{"formula": "Ca2ZrTiO6", "sg": "P4mm", "xc": "rigid-ion Morse (force field)", "remark": "without LO-TO splitting", "maximum zone-center phonon frequency (no LO-TO splitting) [cm⁻¹]": 1015}
{"formula": "La5YO9", "sg": "Cm", "case": "-2.4% biaxial strain in the (010) plane", "xc": "DFT (PBEsol)", "calculated minimum vertical band gap [eV]": 3.889}